Simulation summary

| Formula | System | Method | Remark | Result |
|---|---|---|---|---|
| Zn-doped zincblende AlN (18.8% cation substitution) with charge-compensating vacancies on 6.25% of the N sites | unstressed, disorder represented by a single Al₃₉Zn₉N₄₅ quasirandom cell | r2SCAN+rVV10 | - | ECN of Al 3.8; d_mean(Al), bond length 1.881 angstrom; ECN of Zn 3.3; d_mean(Zn), bond length 1.964 angstrom; ECN of N 3.9; d_mean(N), bond length 1.892 angstrom |
| wurtzite AlN with B on 16.7% of the cation sites, with the dopants filling adjacent basal planes in turn | stress-free, Al40B8N48 cell | r2SCAN+rVV10 | - | ECN of Al 4.0; d_mean(Al), bond length 1.882 angstrom; ECN of B 3.0; d_mean(B), bond length 1.513 angstrom; ECN of N 3.3; d_mean(N), bond length 1.769 angstrom |
| monoclinic (P21/c) Hf0.5Zr0.5O2 with Al on 3.12% of the cation sites and F on 1.56% of the anion sites | stress-free, one quasi-random Zr16Hf15AlO63F cell | r2SCAN+rVV10 | - | ECN of Al 5.2; d_mean(Al), bond length 1.926 angstrom; ECN of Hf 6.7; d_mean(Hf), bond length 2.126 angstrom; ECN of Zr 6.6; d_mean(Zr), bond length 2.136 angstrom |
| zinc-blende-type AlN alloyed with Mg and Ta at cation fractions of 4.17% and 2.08%, respectively | unstressed, disorder represented by a single Al₄₅Mg₂TaN₄₈ quasirandom cell | r2SCAN+rVV10 | - | ECN of Al 4.0; d_mean(Al), bond length 1.892 angstrom; ECN of Ta 4.0; d_mean(Ta), bond length 1.937 angstrom; ECN of Mg 4.0; d_mean(Mg), bond length 2.031 angstrom |
| wurtzite Al₀.₆₇Sc₀.₃₃N with 2.08% Zn on the cation sublattice and 2.08% O on the anion sublattice | unstressed, disorder represented by a single Al₃₁Sc₁₆ZnN₄₇O quasirandom cell | r2SCAN+rVV10 | - | ECN of Al 4.0; d_mean(Al), bond length 1.905 angstrom; ECN of Sc 4.0; d_mean(Sc), bond length 2.073 angstrom; ECN of Zn 3.9; d_mean(Zn), bond length 2.039 angstrom |
| anatase TiO2 with 2 Al for Ti and 1 O vacancy in 16 formula units | lowest arrangement found, stress-free, space group P2/m | r2SCAN+rVV10 | not checked against measurements; its symmetry isn't settled | ECoN(Al) 5; greatest distance of any Al atom from its ideal site 0.33 angstrom; greatest distance of any O atom from its ideal site 1.21 angstrom |
| wurtzite AlN with 16.7% In on the cation sublattice | (0001) growth plane, 0% biaxial strain, disorder represented by a single quasi-random Al₄₀In₈N₄₈ supercell | r2SCAN+rVV10 | - | ECN of Al 4.0; d_mean(Al), bond length 1.900 angstrom; ECN of In 4.0; d_mean(In), bond length 2.115 angstrom; ECN of N 3.8; d_mean(N), bond length 1.918 angstrom |
| wurtzite AlN with 8.33% Be and 8.33% Zr on the cation sublattice | unstressed, disorder represented by a single Al₄₀Be₄Zr₄N₄₈ quasirandom cell | r2SCAN+rVV10 | - | ECN of Al 4.0; d_mean(Al), bond length 1.892 angstrom; ECN of Be 3.9; d_mean(Be), bond length 1.838 angstrom; ECN of Zr 4.0; d_mean(Zr), bond length 2.046 angstrom |
| layered hexagonal (held flat) AlN with Mg on 25% of the cation sites and Si on 25% of the cation sites | stress-free, one quasi-random Al24Mg12Si12N48 cell | r2SCAN+rVV10 | - | ECN of Al 4.5; d_mean(Al), bond length 1.940 angstrom; ECN of Mg 4.8; d_mean(Mg), bond length 2.070 angstrom; ECN of Si 4.1; d_mean(Si), bond length 1.816 angstrom |
| antipolar Pbca polymorph of ZrO₂ co-substituted with aluminum (12.5% of metal sites) and titanium (6.25% of metal sites) and compensated by oxygen vacancies (3.12% of oxygen sites) | unstressed, disorder represented by a single Zr₂₆Al₄Ti₂O₆₂ quasirandom cell | r2SCAN+rVV10 | - | ECN of Al 5.1; d_mean(Al), bond length 1.903 angstrom; ECN of Zr 6.7; d_mean(Zr), bond length 2.141 angstrom; ECN of Ti 5.1; d_mean(Ti), bond length 1.951 angstrom |
| zinc blende Al0.83Sc0.17N with Y on 2.08% of the cation sites | stress-free, one quasi-random Al39Sc8YN48 cell | r2SCAN+rVV10 | - | ECN of Al 4.0; d_mean(Al), bond length 1.904 angstrom; ECN of Sc 4.0; d_mean(Sc), bond length 2.062 angstrom; ECN of Y 4.0; d_mean(Y), bond length 2.181 angstrom |
| antipolar orthorhombic (Pbca) Hf0.5Zr0.5O2 with Al on 6.25% of the cation sites and compensating vacancies on 1.56% of the O sites | clamped to the polar phase's (001) plane at -1% biaxial strain, in its own lowest orientation, one quasi-random Hf15Zr15Al2O63 cell | r2SCAN+rVV10 | - | ECN of Al 4.9; d_mean(Al), bond length 1.900 angstrom; ECN of Hf 6.8; d_mean(Hf), bond length 2.126 angstrom; ECN of Zr 6.6; d_mean(Zr), bond length 2.137 angstrom |